First-principles data

When Cs$_2$HI (P4/mbm) ((001)-plane biaxial strain: +1%) is calculated with DFT-PBEsol, the volume per atom is 41.2 A^3/atom.
When ordered In$_{0.5}$Al$_{0.5}$N (Pca2$_1$) (using the GaAlN$_2$ cell parameters) is calculated with GLLB-SC, the electron effective mass m* is 0.28 mₑ.